Computed values

YAG (Y<sub>3</sub>Al<sub>5</sub>O<sub>12</sub>) (Ia-3d), Sr at the Y position
functional: HSE06
remark: this charge state isn't settled
nearest-neighbour distance d<sub>NN</sub> of Sr (neighbour: O), charge +3: 2.37 angstrom
off-centre displacement of the Sr atom at charge +3: 0.08 angstrom

O vacancy decorated with 2 H near the interface of Al<sub>2</sub>O<sub>3</sub> on an Ga-terminated GaAs(001) substrate, 0.1 Å into the amorphous Al2O3 from interface 1, the upper cation-terminated (001) face of GaAs against Al2O3
functional: TASK
remark: one site in one model; shallow levels aren't counted; includes a wider rearrangement of the stack
stable charge state at the VBM of GaAs: 2 e
stable charge q at the GaAs conduction-band edge Fermi level position: -2 e

amorphous indium gallium zinc oxide with an atomic ratio of In:Ga:Zn = 4:1:1, Zn atom (neighbours O at 1.98, 1.98, 2.03 and 2.05 Å; nearest metal Zn at 3.04 Å; 2.46 Å from the defect) at an O vacancy (charge +2; the missing O was bonded to 3 In and 2 Zn; nearest metals In at 2.3 Å, Zn at 2.5 Å, In at 2.5 Å, Zn at 2.5 Å and In at 2.6 Å)
functional: HSE06 ΔSCF on r2SCAN geometries
remark: not checked against measurements; a learned potential made the glass; includes a lasting rearrangement of the glass; without the cell's charged background, about 0.2 eV higher per unit of positive charge
E<sub>B</sub>(Zn 2p) − ⟨E<sub>B</sub>(Zn 2p, defect-free film)⟩: 0.21 eV

glassy WO<sub>3</sub>, reaction W-O + NH3 → W-NH2 + H-O of one molecule with one W-O bond, one bond chosen for product stability, 1.83 Å long, coordination 6 O at the attacked W and 2 W at the leaving O, angle at that O 112°
functional: r2SCAN+rVV10
remark: a learned potential made the glass; other bonds change too; its cells are open ones, with large voids; the attacked bond doesn't fully break
ΔE<sub>ZPE</sub> at the TS (vs. free gas + empty glass): -0.02 eV
zero-point energy correction to the reaction energy (relative to the free gas and the empty glass): 0.09 eV

N<sub>2</sub>O* → NO* + N* on Ru(0001) precovered with 1.3 dmbd nm⁻², 1.59 nm² cell, dmbd: 2,3-dimethylbutadiene
functional: optB88-vdW//rev-vdW-DF2
remark: the same calculation in rev-vdW-DF2 missed its lab check on clean surfaces' barriers; the clean surface's value is doubtful; the clean surface's cell may differ in width; the top lies below the separated reactants or products
coverage-induced shift of the transition-state energy from its clean-surface value, both relative to the gas phase: -0.19 eV

gaseous PtMe3(NH2), name: amidotrimethylplatinum
functional: ωB97X-D3(BJ)
q<sub>Hirshfeld</sub>(Pt): 0.50 e
min. Hirshfeld charge per Me ligand: -0.12 e
Hirshfeld charge per methyl ligand (most positive value): 0.00 e
q<sub>Hirshfeld</sub>(NH2 ligand): -0.25 e

Br-modified Al(111) (7.3 Br nm⁻² added to the bare surface), recoil ejection of AlBr2 from the surface, COM kick to AlBr<sub>2</sub> along the outward normal, 2 Al-Br bonds to slab, group's Al at depth 1.27 Å from topmost atom, A<sub>cell</sub> = 0.83 nm², T = 0 K
functional: PBEsol on r2SCAN geometries
remark: the same calculation in r2SCAN missed its lab check on differences between elements' cohesive energies
energy cost of removing a neutral AlBr<sub>2</sub> group with both fragment and surface held rigid: 3.19 eV

reaction Mo(CH2CHCH2)Cp(CO)2* → MoCp(CO)2* + CH2CHCH2* on Mo(110) precovered with 4.6 O per nm², in-plane cell area 1.75 nm²
functional: harmonic transition-state theory on optB88-vdW//rev-vdW-DF2
remark: the same calculation in rev-vdW-DF2 missed its lab check on clean surfaces' barriers; may be too fast, as any rise to the separated fragments isn't counted
log10 k<sub>f</sub>(200 °C) in s⁻¹: 8.2
log10 k<sub>f</sub>(300 °C) in s⁻¹: 9.0
log10 k<sub>f</sub>(400 °C) in s⁻¹: 9.5

A-type La<sub>2</sub>O<sub>3</sub>, complex of Zr at the La position and Hf at the La position, charge +2, on the O site with 4 La at 2.37 to 2.45 Å, atom: O with 1 Hf at 2.16 Å, 1 Zr at 2.16 Å and 2 La at 2.53 Å, 2.2 Å from the defect
functional: r2SCAN
ground-state partial charge on oxygen from Bader analysis: -1.38 e
Bader charge difference Δq of O (defective minus pristine crystal): -0.02 e

Si-I, complex of a Pt substitutional and an As substitutional, net magnetization 0 μB (q = +1), 1 μB (q = 0)
functional: DD-r2SCAN
remark: the carrier changes its orbital on the way; such barriers missed their lab check, and real ones can be far lower
Marcus barrier for electron capture in charge state +1: 0.46 eV
Marcus-theory energy barrier to hole capture, initial charge 0: 0.42 eV

amorphous In-Ga-Zn oxide (In:Ga:Zn = 2:1:2), O atom (bonded to 2 In and 1 Zn; 2.45 Å from the defect) at an O vacancy with one H 2.2 Å away (charge -1; as H on metal; the missing O was bonded to 3 In and 1 Ga; the metals nearest to the vacant site are Ga at 1.6 Å, In at 2.2 Å, In at 2.5 Å, In at 2.5 Å and Ga at 3.4 Å)
functional: r2SCAN
remark: such values missed their lab check; a learned potential made the glass; it may ionize in a larger cell; metals trap two of the electrons, and in HSE06 such forms are almost never as stable as charge +1
oxygen-17 quadrupolar coupling C_Q: 4.52 MHz
η<sub>Q</sub>: 0.41

SiO<sub>2</sub> on (001) silicon, Si atom (bonded to 3 Si at 2.33 to 2.38 Å and 1 Al at 2.41 Å; bonded to the added Al; 1.9 Å into the Si from the interface) at a Si dangling bond (backed by three Si, a model of the Pb1 centre) with Al in place of the Si (charge 0; 0.8 Å into the Si from the interface) in a stack
functional: HSE06 ΔSCF
remark: atoms' shifts narrowly missed their lab check; one small model of the interface; the frozen core made Si's shifts 12% too large in test molecules
Si 2p core-level shift relative to the mean binding energy inside defect-free Si: -0.35 eV